Calculations on a cubic barium fluoride (111)/hexagonal Al5C3N (0001) stack with r²SCAN+rVV10 yield a work of separation of 0.596 J/m^2, a shortest nearest-neighbour distance across the interface of 1.91 Å and a dipole-induced potential shift at the interface of -1.35 eV.

With r²SCAN+rVV10, we obtain for a tetragonal lithium hydroxide (001)/cubic sodium telluride (110) stack a work of separation of 0.331 J/m^2, a shortest nearest-neighbour distance across the interface of 2.25 Å and a dipole-induced potential shift at the interface of -1.54 eV.